First-principles data

## wurtzite aluminium nitride (P6$_3$mc, No. 186), complex of Sc on the Al site and B on the Al site, charge state 0, C1 symmetry
RPBE at r²SCAN's lattice results
interatomic distance d_B–N from the defect B, averaged over 3 adjacent N atoms: 1.648 Å